Formula & Symmetry & Case & Theory & Result \\
\hline
Fe$_{14}$AlSn & Cmmm & +2% equibiaxial strain in (010), other strain components zero & CHGNet 0.3.0 (machine-learned potential) & energy relative to the unstrained cell 7.973 meV/atom; mean in-plane stress, positive in tension 5.226 GPa \\
stannite copper cadmium tin sulfide & - & [110] axis strained uniaxially by -0.5% & SOGGA & energy relative to the unstrained cell 0.143 meV/atom; uniaxial stress, positive in tension -0.375 GPa \\
Sc$_5$RhPd$_4$ & P4/mmm & +2% equibiaxial strain in (100), other strain components zero & MACE-MPA-0 (machine-learned potential) & energy relative to the unstrained cell 9.679 meV/atom; mean in-plane stress, positive in tension 4.134 GPa \\
Ga$_3$AlP$_2$As$_2$ & Fmm2 & +1.5% equibiaxial strain in (100), other strain components zero & r²SCAN & energy relative to the unstrained cell 5.648 meV/atom; mean in-plane stress, positive in tension 2.829 GPa \\